Computed values

In8GaBi2 (Immm) by r2SCAN meta-GGA → small-sphere absorption in water over the 400–700 nm range 6.6 μm²/μm³, small-sphere absorption in water over the 700–1350 nm range 1.6 μm²/μm³
tetragonal CaPdAuGa$_{2}$ (P4/nmm) by r2SCAN meta-GGA → CIELAB lightness 87, a* (CIELAB colour) -2, b* coordinate in CIELAB colour space 10, chroma (C*$_{ab}$) 10
monoclinic CrV$_{2}$Se$_{6}$ (C2/m) by r2SCAN+rVV10 → unscreened plasma frequency 1.55 eV, RMS Fermi velocity 2.23 ×10⁵ m/s, product of electrical resistivity ρ and carrier mean free path λ 52.1 ×10⁻¹⁶ Ω m², minimum plasma frequency 0.33 eV, maximum plasma frequency 2.15 eV, product of bulk resistivity and mean free path (ρ$_{0λ}$) along the optimal axis 29.6 ×10⁻¹⁶ Ω m²
RbTlPuF6 (P-31c) by r2SCAN meta-GGA → magnetization 0.25 T
Ti3V3Pt2 (Pmm2) by r2SCAN meta-GGA → C11 356 GPa, C12 109 GPa, C13 122 GPa, C22 345 GPa, C23 100 GPa, C33 316 GPa
tetragonal SrAg$_{4}$ (I4/mmm) by r2SCAN meta-GGA (remark: metallic, and in good metals electrons carry most of the heat) → κ$_{e}$ at 300 K (Wiedemann–Franz, PBEsol) 61 W m-1 K-1, B/G 4.70, speed of longitudinal sound waves 3.15 km/s, S-wave velocity V$_{S}$ 1.28 km/s, average speed of sound 1.45 km/s, T$_{Debye}$ 152 K, minimum lattice thermal conductivity 0.39 W m-1 K-1
Pd9Al2Te (P4/mmm) by r2SCAN meta-GGA → heat of formation -0.47 eV per atom
tetragonal Sc$_{2}$FeRu$_{5}$B$_{2}$ (P4/mbm) by r2SCAN meta-GGA → first-neighbor distance r(Ru–B) 2.19 angstrom, first-neighbor distance r(Fe–Ru) 2.56 angstrom, first-neighbor distance r(Sc–B) 2.64 angstrom